[r²SCAN+D3(BJ)] Y2CBrCl (P1): formation energy from the elements = -1.81 eV/atom
[RPA@r²SCAN] Pd2CuIn (Fm-3m): formation energy from the elements = -0.48 eV/atom